First-principles data

crystal & symmetry & functional & result \\
\hline
K₂Sr₂AsP & P-4m2, #115 & PBEsol & single-crystal elastic constant C33 54.62 GPa; single-crystal elastic constant C44 11.03 GPa; ν_H 0.285; longitudinal sound velocity v_l (polycrystalline) 3.991 km/s; transverse elastic wave velocity in the polycrystal 2.188 km/s; elastic-constant Debye temperature T_D 224.3 K \\
intermetallic Zr₂PdPt₃Al₂ & P3m1, #156 & PBEsol & single-crystal elastic constant C33 311.2 GPa; single-crystal elastic constant C44 57.72 GPa; ν_H 0.342; longitudinal sound velocity v_l (polycrystalline) 4.888 km/s; transverse elastic wave velocity in the polycrystal 2.397 km/s; elastic-constant Debye temperature T_D 312.6 K \\
Ru2CuAl9 & P-3m1 & HSE06 & single-crystal elastic constant C33 215.2 GPa; single-crystal elastic constant C44 63.85 GPa; ν_H 0.287; longitudinal sound velocity v_l (polycrystalline) 6.865 km/s; transverse elastic wave velocity in the polycrystal 3.753 km/s; elastic-constant Debye temperature T_D 513.1 K \\
NaLa₂C₃O₉F & P-6m2, #187 & PBEsol & single-crystal elastic constant C33 156.2 GPa; single-crystal elastic constant C44 23.92 GPa; ν_H 0.328; longitudinal sound velocity v_l (polycrystalline) 5.828 km/s; transverse elastic wave velocity in the polycrystal 2.947 km/s; elastic-constant Debye temperature T_D 429.6 K \\
AuAl4Si & P4/mmm & PBEsol & single-crystal elastic constant C33 146.3 GPa; single-crystal elastic constant C44 51.25 GPa; ν_H 0.302; longitudinal sound velocity v_l (polycrystalline) 5.524 km/s; transverse elastic wave velocity in the polycrystal 2.942 km/s; elastic-constant Debye temperature T_D 374.2 K \\
Hf₄CuGeN₂ & P-6m2, #187 & PBEsol & single-crystal elastic constant C33 283.6 GPa; single-crystal elastic constant C44 86.10 GPa; ν_H 0.295; longitudinal sound velocity v_l (polycrystalline) 4.829 km/s; transverse elastic wave velocity in the polycrystal 2.603 km/s; elastic-constant Debye temperature T_D 352.9 K \\
intermetallic Ni₂Cu₃Al₃ & P-62m, #189 & PBEsol & single-crystal elastic constant C33 230.0 GPa; single-crystal elastic constant C44 82.45 GPa; ν_H 0.293; longitudinal sound velocity v_l (polycrystalline) 6.162 km/s; transverse elastic wave velocity in the polycrystal 3.336 km/s; elastic-constant Debye temperature T_D 480.8 K \\
LaCdSi₂ (lanthanum cadmium silicide) & P-3m1, #164 & PBEsol & single-crystal elastic constant C33 105.1 GPa; single-crystal elastic constant C44 19.12 GPa; ν_H 0.339; longitudinal sound velocity v_l (polycrystalline) 4.394 km/s; transverse elastic wave velocity in the polycrystal 2.171 km/s; elastic-constant Debye temperature T_D 257.5 K \\
RhPt2Al4 & R-3m & PBEsol & single-crystal elastic constant C33 292.5 GPa; single-crystal elastic constant C44 89.07 GPa; ν_H 0.279; longitudinal sound velocity v_l (polycrystalline) 5.584 km/s; transverse elastic wave velocity in the polycrystal 3.092 km/s; elastic-constant Debye temperature T_D 415.8 K \\
intermetallic AgIrCu & P4/nmm, #129 & PBEsol & single-crystal elastic constant C33 218.8 GPa; single-crystal elastic constant C44 85.49 GPa; intraband plasma frequency ω_p (isotropic average) 6.077 eV; Drude ħω_p (ab-plane component) 7.064 eV; free-carrier plasma energy in the c direction 3.315 eV; directionally averaged resistivity–mean free path product 7.826 10⁻¹⁶ Ω m² \\
Y2TiRh3 & P4/mmm & PBEsol & single-crystal elastic constant C33 205.9 GPa; single-crystal elastic constant C44 41.29 GPa; intraband plasma frequency ω_p (isotropic average) 3.873 eV; Drude ħω_p (ab-plane component) 3.658 eV; free-carrier plasma energy in the c direction 4.271 eV; directionally averaged resistivity–mean free path product 12.48 10⁻¹⁶ Ω m² \\
intermetallic HfTiAg & P4/nmm, #129 & HSE06 & single-crystal elastic constant C33 152.1 GPa; single-crystal elastic constant C44 84.19 GPa; ν_H 0.277; longitudinal sound velocity v_l (polycrystalline) 4.508 km/s; transverse elastic wave velocity in the polycrystal 2.505 km/s; elastic-constant Debye temperature T_D 311.7 K \\
CsRb2Cl3 & P-3m1 & N12 & single-crystal elastic constant C33 22.70 GPa; single-crystal elastic constant C44 10.12 GPa; ν_H 0.269; longitudinal sound velocity v_l (polycrystalline) 2.835 km/s; transverse elastic wave velocity in the polycrystal 1.593 km/s; elastic-constant Debye temperature T_D 156.6 K \\
Hf2TaNbGe2 & P-4m2 & HSE06 & single-crystal elastic constant C33 346.8 GPa; single-crystal elastic constant C44 95.45 GPa; ν_H 0.297 \\
Ca₂BN₂H & R-3m, #166 & PBEsol & single-crystal elastic constant C33 64.37 GPa; single-crystal elastic constant C44 14.46 GPa; ν_H 0.338; longitudinal sound velocity v_l (polycrystalline) 5.834 km/s; transverse elastic wave velocity in the polycrystal 2.888 km/s; elastic-constant Debye temperature T_D 389.5 K \\
NaBaLaCl₆ (sodium barium lanthanum chloride) & P3, #143 & PBEsol & single-crystal elastic constant C33 56.83 GPa; single-crystal elastic constant C44 21.97 GPa; ν_H 0.296; longitudinal sound velocity v_l (polycrystalline) 3.978 km/s; transverse elastic wave velocity in the polycrystal 2.141 km/s; elastic-constant Debye temperature T_D 242.6 K \\
intermetallic Sc₃RuAg₂ & P4/mmm, #123 & HSEsol & single-crystal elastic constant C33 142.3 GPa; single-crystal elastic constant C44 45.78 GPa; ν_H 0.308; longitudinal sound velocity v_l (polycrystalline) 4.996 km/s; transverse elastic wave velocity in the polycrystal 2.633 km/s; elastic-constant Debye temperature T_D 332.7 K \\
MgYGaGe2 & P3m1 & HSE06 & single-crystal elastic constant C33 119.8 GPa; single-crystal elastic constant C44 48.02 GPa; ν_H 0.225; longitudinal sound velocity v_l (polycrystalline) 5.075 km/s; transverse elastic wave velocity in the polycrystal 3.023 km/s; elastic-constant Debye temperature T_D 356.8 K \\
RbPdO₆Br & P312, #149 & LDA & single-crystal elastic constant C33 69.38 GPa; single-crystal elastic constant C44 18.10 GPa; ν_H 0.302; longitudinal sound velocity v_l (polycrystalline) 4.851 km/s; transverse elastic wave velocity in the polycrystal 2.585 km/s; elastic-constant Debye temperature T_D 351.9 K \\
BaAu2GaGe & I-4m2 & PBEsol & single-crystal elastic constant C33 97.87 GPa; single-crystal elastic constant C44 34.37 GPa; intraband plasma frequency ω_p (isotropic average) 5.064 eV; Drude ħω_p (ab-plane component) 5.782 eV; free-carrier plasma energy in the c direction 3.175 eV; directionally averaged resistivity–mean free path product 14.04 10⁻¹⁶ Ω m² \\
Pb7Si & R3m & PBEsol & single-crystal elastic constant C33 54.35 GPa; single-crystal elastic constant C44 9.61 GPa; ν_H 0.358; longitudinal sound velocity v_l (polycrystalline) 2.405 km/s; transverse elastic wave velocity in the polycrystal 1.129 km/s; elastic-constant Debye temperature T_D 112.4 K \\
SrAgIn2Ge & I4mm & PBEsol & single-crystal elastic constant C33 108.0 GPa; single-crystal elastic constant C44 29.44 GPa; ν_H 0.329 \\
intermetallic SrPt₃Tl₂ & P6/mmm, #191 & PBEsol & single-crystal elastic constant C33 241.7 GPa; single-crystal elastic constant C44 36.63 GPa; ν_H 0.322; longitudinal sound velocity v_l (polycrystalline) 3.563 km/s; transverse elastic wave velocity in the polycrystal 1.827 km/s; elastic-constant Debye temperature T_D 220.1 K \\
intermetallic Mg₃Pt₂In & P4/mmm, #123 & LDA & single-crystal elastic constant C33 114.7 GPa; single-crystal elastic constant C44 25.80 GPa; ν_H 0.297; longitudinal sound velocity v_l (polycrystalline) 3.855 km/s; transverse elastic wave velocity in the polycrystal 2.071 km/s; elastic-constant Debye temperature T_D 267.9 K \\
CaCuMgSi₂ (calcium copper magnesium silicide) & I-4m2, #119 & PBEsol & single-crystal elastic constant C33 170.9 GPa; single-crystal elastic constant C44 57.16 GPa; ν_H 0.221; longitudinal sound velocity v_l (polycrystalline) 6.480 km/s; transverse elastic wave velocity in the polycrystal 3.876 km/s; elastic-constant Debye temperature T_D 487.4 K \\
CaSc2TiO6 & R-3 & PBEsol & single-crystal elastic constant C33 137.6 GPa; single-crystal elastic constant C44 39.69 GPa; ν_H 0.258; longitudinal sound velocity v_l (polycrystalline) 7.547 km/s; transverse elastic wave velocity in the polycrystal 4.312 km/s; elastic-constant Debye temperature T_D 606.7 K \\
Sc2SbP & P63/mmc & HSE06 & single-crystal elastic constant C33 153.3 GPa; single-crystal elastic constant C44 74.76 GPa; ν_H 0.244; longitudinal sound velocity v_l (polycrystalline) 5.824 km/s; transverse elastic wave velocity in the polycrystal 3.387 km/s; elastic-constant Debye temperature T_D 400.2 K \\
intermetallic TiCuAl₅ & P4/mmm, #123 & HSE06 & single-crystal elastic constant C33 172.5 GPa; single-crystal elastic constant C44 51.50 GPa; ν_H 0.301; longitudinal sound velocity v_l (polycrystalline) 6.645 km/s; transverse elastic wave velocity in the polycrystal 3.546 km/s; elastic-constant Debye temperature T_D 470.0 K \\
AuInS₂ (gold indium sulfide) & R-3m, #166 & PBEsol & single-crystal elastic constant C33 248.3 GPa; single-crystal elastic constant C44 5.55 GPa; ν_H 0.398; longitudinal sound velocity v_l (polycrystalline) 3.595 km/s; transverse elastic wave velocity in the polycrystal 1.482 km/s; elastic-constant Debye temperature T_D 174.4 K \\
intermetallic HfPt₂Ga & P6₃/mmc, #194 & HSE06 & single-crystal elastic constant C33 338.5 GPa; single-crystal elastic constant C44 63.69 GPa; ν_H 0.332; longitudinal sound velocity v_l (polycrystalline) 4.392 km/s; transverse elastic wave velocity in the polycrystal 2.204 km/s; elastic-constant Debye temperature T_D 286.1 K \\
Ti₆Ga₂C (titanium gallium carbide) & P4/mmm, #123 & PBEsol & single-crystal elastic constant C33 199.7 GPa; single-crystal elastic constant C44 86.70 GPa; ν_H 0.259; longitudinal sound velocity v_l (polycrystalline) 6.760 km/s; transverse elastic wave velocity in the polycrystal 3.854 km/s; elastic-constant Debye temperature T_D 520.2 K \\
VMo₂N₃ (vanadium molybdenum nitride) & R32, #155 & HSE06 & single-crystal elastic constant C33 872.4 GPa; single-crystal elastic constant C44 192.8 GPa; ν_H 0.253; longitudinal sound velocity v_l (polycrystalline) 9.138 km/s; transverse elastic wave velocity in the polycrystal 5.255 km/s; elastic-constant Debye temperature T_D 824.8 K \\